First-principles data

Within HSEsol+SOC, MoPt2 (No. 71) is found to have a density of states within about 0.2 eV of the Fermi level of 0.509 states/eV per atom and a mean Fermi velocity of 5.954 10⁵ m/s. the Ta3TiC2Sn2 (11-20) surface (No. 156) (8.0 Å film) was studied in r2SCAN meta-GGA, where its density of states within about 0.2 eV of the Fermi level equals 0.516 states/eV per atom. the MnFe2Ni3 (110) surface (No. 38) (6.1 Å film) was studied in r2SCAN meta-GGA, where its density of states within about 0.2 eV of the Fermi level equals 0.632 states/eV per atom, its spin polarisation near the Fermi level equals -60.78 % and its largest spin moment on one atom equals 4.028 μB. Within r2SCAN+SOC, the (110) surface of TiPtCuAl (F-43m) (8.6 Å film) is found to have a density of states within about 0.2 eV of the Fermi level of 0.510 states/eV per atom. Within HSE06 hybrid DFT, Ni2In3 (No. 164) is found to have a density of states within about 0.2 eV of the Fermi level of 0.259 states/eV per atom. The (100) surface of Zr3As2 (Pnma) (10.5 Å film) was studied in WC, where its density of states within about 0.2 eV of the Fermi level equals 0.909 states/eV per atom. the NbNi2 (001) surface (No. 63) (11.0 Å film) was studied in DFT-LDA, where its density of states within about 0.2 eV of the Fermi level equals 0.658 states/eV per atom. the Nb2Si (101) surface (No. 140) (3.9 Å film) was studied in DFT-LDA, where its density of states within about 0.2 eV of the Fermi level equals 0.898 states/eV per atom. the Ti5Se4 (101) surface (No. 87) (12.9 Å film) was studied in DFT (PBEsol), where its density of states within about 0.2 eV of the Fermi level equals 0.916 states/eV per atom. Within r2SCAN+rVV10, the Sc6AgTe2 (10-10) surface (No. 189) (13.5 Å film) is found to have a density of states within about 0.2 eV of the Fermi level of 1.188 states/eV per atom. Within DFT (PBEsol), the Ti7Cr6 (10-11) surface (No. 166) (12.3 Å film) is found to have a density of states within about 0.2 eV of the Fermi level of 1.164 states/eV per atom. the SrRhBi (010) surface (No. 11) (4.5 Å film) was studied in optB88-vdW, where its density of states within about 0.2 eV of the Fermi level equals 0.933 states/eV per atom. Fe2CoPt2Ni (No. 99) was studied in DFT (PBEsol), where its density of states within about 0.2 eV of the Fermi level equals 1.008 states/eV per atom, its spin polarisation near the Fermi level equals -64.06 %, its shear modulus (Hill average) equals 110.2 GPa, its Young's modulus (Hill average) equals 285.0 GPa, its elastic constant C11 equals 440.9 GPa and its elastic constant C12 equals 93.75 GPa. Within HSEsol, a thin (10-10)-oriented layer of MgSc3In2 (about 9 Å thick ({211} on the underlying cubic axes), with Al for the outermost In) is found to have a density of states within about 0.2 eV of the Fermi level of 0.735 states/eV per atom. the Sc3Pd2 (100) surface (No. 127) (10.9 Å film) was studied in BLYP, where its density of states within about 0.2 eV of the Fermi level equals 1.200 states/eV per atom. A thin (100)-oriented layer of NiHfAs2 (about 10 Å thick (on the ordered crystal's own axes), with P for the outermost As) was studied in HSE06 hybrid DFT, where its density of states within about 0.2 eV of the Fermi level equals 0.423 states/eV per atom.